With r2SCAN, we obtain for diffusion of phosphorus atoms along the Σ9 coincidence-site-lattice symmetric tilt boundary (221)[1-10] in fcc rhodium (remark: this method missed its lab check) an energy difference between substitutional P and the most stable state of P there of 0.57 eV, an energy of the P_Rh–V_Rh pair relative to the most stable P state there of 1.57 eV and a relative stability of the P interstitial/interstitialcy (energy above the lowest-energy P state there) of 0.00 eV.
With LAK on r²SCAN geometries, we obtain for the P6₃mc phase of AlN with 1.39% of its nitrogen atoms replaced by tellurium (6.7×10²⁰ cm⁻³) (neutral dopant superlattice, lattice fixed at the undoped r2SCAN value, Cs site, without SOC) (remark: not checked against measurements) a calculated Te p in-gap level position (minority spin, mean) relative to the valence band maximum of 0.70 eV, a calculated minority-spin Te p gap-level bottom above the VBM of 0.48 eV, a calculated upper band edge of the in-gap Te p level (minority spin) above the VB edge of 0.93 eV, a percent occupancy of the minority-spin Te p level in the forbidden gap of 100 % and a fraction on the tellurium atom of the minority-spin Te p level in the gap of 39 %.
With dielectric-dependent r²SCAN hybrid on r²SCAN geometries, we obtain for Li_i at the C-terminated core of the 90° Shockley partial of a basal-plane dislocation in hexagonal SiC (P63mc, No. 186) (4H polytype, Burgers vector 1/3⟨1-100⟩, line along ⟨11-20⟩, glide plane (0001), core structure: glide set, with the double-period reconstruction, one defect per 12.3 Å of line) (remark: the same calculation in r2SCAN missed its lab check in Si) an Eb to the dislocation (q = +1, Eb > 0 attractive) of 0.88 eV.
Calculations on the etch step *TaF3 + *F → TaF4(g) (the Ta is an adatom, and takes F from the terrace) on Ta(110) with 3.3 F per nm² on its terrace (1.23 nm² cell) with r²SCAN+rVV10 (remark: not checked against measurements; a lower path may exist) yield an activation barrier relative to the initial state of 0.83 eV and a reverse barrier from the adsorbed products of 0.60 eV.
With r²SCAN+rVV10, we obtain for a short-circuited Ir(111)/Hf0.5Zr0.5O2(111)/Ir(111) capacitor with the film in the ferroelectric Pca2_1 phase (6 cation planes thick, ordered alloy, fcc Ir strained to fit the film, abrupt single-domain model, polarization counted from cubic fluorite, with 1/2 H added for each outermost cation at its top interface, polarized toward the top interface, at the interface that the polarization points toward) (remark: not checked against measurements) an areal density of contacts between hydrogen in the film and iridium in the electrode of 4.4 per nm², a length of the shortest contact between hydrogen in the film and iridium in the electrode of 1.60 Å, a mean separation of film H and electrode Ir atoms in contact across the interface of 1.61 Å, an areal density of contacts between oxygen in the film and iridium in the electrode of 6.6 per nm², a length of the shortest contact between oxygen in the film and iridium in the electrode of 2.07 Å and a mean separation of film O and electrode Ir atoms in contact across the interface of 2.13 Å.
With r²SCAN on HSE06 geometries, we obtain for an interstitial H atom next to an Ag substitutional on Zn in ZnO (charge +1, spin 1/2, about Cs symmetry, nucleus: Ag with 3 O at 2.02 to 2.17 Å and 1 H at 2.05 Å, part of the defect and with the most spin) (remark: sensitive to the k-mesh) a site spin magnetisation (Voronoi-cell integration) of 0.328 electrons.
With HSE06, we obtain for H at an interstitial site in amorphous In-Nb oxide (In:Nb = 5:1 at. ratio) (Fermi level at the conduction band minimum (CBM), statistics over 12 possible electron trap sites) (remark: a learned potential made the glass; not checked against measurements; single trapped electrons weren't searched, and may be lower in hybrids) a percentage of sites with q = +1 as the lowest-energy charge state of 100 %.
Calculations on fluorine incorporated in place of oxygen in an amorphous InGaZnO4 network quenched at 3 kelvin per picosecond (host O site with Ga/Zn/Zn/In neighbours originally at 1.90/1.92/2.01/2.30 Å) with r2SCAN (remark: a learned potential made the glass; not checked against measurements; one site in one model; includes a lasting rearrangement of the glass) yield a Fermi level, counted upwards from the conduction band minimum, at which the ion takes two electrons and parts into a neutral O vacancy and a distant ion (charge +1) of 0.84 eV.
With ωB97X-D3(BJ), we obtain for gaseous PdCpH⁺ (doublet, rearranged, cation of: (cyclopentadienyl)hydridopalladium) a Hirshfeld charge of the palladium atom of 0.69 e and an unpaired spin population on palladium from Hirshfeld analysis of 0.65.
With r²SCAN+rVV10, we obtain for the ligand transfer F* + In(CH3)3 → CH3* + InF(CH3)2, which hands CH3 to a top Si atom (originally bonded to 3 N and 1 F) on β-Si3N4(0001) with 6.0 F and 6.0 NH per nm² (1.50 nm² cell) (remark: this method missed its lab check on barriers; a higher saddle may lie on the way) an activation barrier relative to the adsorbed state of 1.76 eV, a transition-state energy relative to the separated reactants of 1.17 eV, a reverse barrier from the adsorbed products of 1.59 eV and a max_(i<j) (Ej − Ei) along the reaction path, including desorption of 1.76 eV.
With r²SCAN+rVV10, we obtain for a shorted MIM capacitor with a monoclinic (P21/c) HfO2(001) dielectric and Ir(110) electrodes (8 cation planes thick, clamped to the polar phase's lattice, twofold axis a along the polar phase's long axis, fcc Ir strained to fit the film, abrupt single-domain model, planes counted from an interface, mean of both sides) (remark: not checked against measurements) an average cation Bader charge in cation layer 1 of 2.51 e, an average cation Bader charge in cation layer 2 of 2.64 e, an average cation Bader charge in cation layer 3 of 2.64 e and an average cation Bader charge in cation layer 4 of 2.64 e.
Calculations on a Zn atom (bonded to 4 O; 3.27 Å from the defect) at interstitial H (charge -1; as a hydroxyl; nearest metals Zn at 2.5 Å, Zn at 2.6 Å, Ga at 2.7 Å, In at 2.9 Å and Zn at 3.0 Å) in a-In–Ga–Zn–O with cation ratio In:Ga:Zn = 1:1:2 with LAK on r²SCAN geometries (remark: such values missed their lab check; a learned potential made the glass; metals trap two of the electrons, and in HSE06 such forms are almost never as stable as charge +1; includes a lasting rearrangement of the glass) yield a ⁶⁷Zn NQCC (C_Q) of 22.7 MHz.
With HISS, we obtain for a Si3≡Si• dangling bond near the Al2O3/Si(001) interface (0.5 Å into the Si from interface 2, the lower (001) face of Si against Al2O3, total charge 0, reaction: Si• + H2 → Si-H + H) (remark: one path at one site in one model; the same calculation in HSE06 missed its lab check) an E(separated products) − E(separated reactants) of 0.99 eV.
Calculations on SiMe2(NMe2)2 adsorbed on bare GaAs(110) (coverage 0.74 per nm², intact) with rev-vdW-DF2//r²SCAN+rVV10 (remark: the same calculation in r2SCAN+rVV10 missed its lab check) yield an adsorption energy E_ads (negative = exothermic) of -0.86 eV.
Calculations on a substitutional Te impurity next to a substitutional Ga impurity in Si (charge 0, spin 1/2, about C3v symmetry, nucleus: Ga with 3 Si at 2.37 Å and 1 Te at 2.72 Å, part of the defect, 4.32 Å from the atom with the most spin) with r²SCAN on HSE06 geometries (remark: the cell is far too small for this state; sensitive to the k-mesh) yield a site spin magnetisation (Voronoi-cell integration) of 0.015 electrons.
With r²SCAN on HSE06 geometries, we obtain for an interstitial Be atom next to a P substitutional on N in GaN (charge +1, spin 1/2, about Cs symmetry, nucleus: P with 1 Be at 2.09 Å and 4 Ga at 2.24 to 2.26 Å, part of the defect, 2.09 Å from the atom with the most spin) (remark: this charge is never the stable one) a site spin magnetisation (Voronoi-cell integration) of 0.034 electrons.
With r²SCAN on r²SCAN+rVV10 geometries, we obtain for the adsorbed product of the step O-H* + ZnEt2 → O-ZnEt* + C2H6 on hydroxylated rutile SnO2(110), with 4.7 terminal OH and 4.7 bridging OH per nm² (coverage 0.78 per nm²) (remark: the product may have lower forms) an adsorption-induced vacuum level shift ΔE_vac (relative to the surface without adsorbate) of -0.15 eV.
With r2SCAN, we obtain for In at the Σ7 (321)/[-111] symmetric tilt GB in bcc Mo (solute on the Mo site 2.3 Å away from the interface plane, boundary area of 0.93 nm² per solute atom) (remark: this method missed its lab check) an E_seg relative to a substitutional site in bulk Mo (negative if bound) of -0.46 eV.
With r2SCAN, we obtain for intergranular diffusion of O along the Σ13 (431)[-111] symmetric tilt grain boundary of bcc W (remark: this method missed its lab check) an O interstitial migration barrier along [-111] of 0.89 eV and an O interstitial migration barrier along [2-57] of 1.68 eV.
With r²SCAN+rVV10 with HSE06 band edges, we obtain for an interstitial Ru atom in clausthalite (PbSe) (remark: a lower state may be missing; this method missed its lab check) a lowest thermodynamically stable charge state of 0.00 e.
With HSE06, we obtain for Hf on Al's site next to Zr on Al's site in wurtzite AlN (P63mc) (charge 0, spin 1, about Cs symmetry) (remark: the ground state is unsure) a total aluminum spin population of 0.28 electrons, a total hafnium spin population of 0.48 electrons, a total nitrogen spin population of 0.49 electrons and a total zirconium spin population of 0.76 electrons.
Calculations on an ordered monolayer of the amine C10H6F17N (R-NH2 → RNH2*, R = 1H,1H,2H,2H-perfluorodecyl) on uncoated NiAl(110) substrate (2.89 molecules per square nanometre, with 1 in the computational cell) with rev-vdW-DF2 (remark: this kind of calculation missed its lab check; such tilts were far too large) yield a polar angle of the tail axis measured from the substrate normal of 49 deg.
Calculations on one triplet O2 molecule in amorphous Ta3N5 (at one cell's lowest site, centred 1.89 Å from the nearest atom of the undisturbed glass, closest contact O to N 2.27 Å, at rest) with r²SCAN+rVV10 (remark: a learned potential made the glass; bonds of the glass change; the search can miss sites where the gas takes an electron or reacts; for the intact gas, which may also react with the glass; the gas is partly an ion, which semilocal DFT favours; some of the gas's spin passes to the glass) yield a highest harmonic frequency from the guest-only partial Hessian of 950 cm-1, an ω_harm of the guest (2nd highest mode, fixed host) of 480 cm-1, a 3rd highest harmonic normal-mode frequency of the gas species with the glass network fixed of 350 cm-1, a 4th highest harmonic frequency of the guest (host atoms fixed) of 280 cm-1, a 5th highest harmonic frequency of the guest (host atoms fixed) of 250 cm-1 and a 6th highest harmonic frequency of the guest (host atoms fixed) of 230 cm-1.
Calculations on gaseous SnCl4(PH3) (name: tetrachloro(phosphine)tin) with PBE0-D3(BJ)//ωB97X-D3(BJ) (remark: not checked against measurements) yield an EA_ad (anion is a loosely bound fragment complex) of 2.49 eV and a VDE of the anionic complex of weakly interacting fragments of 3.68 eV.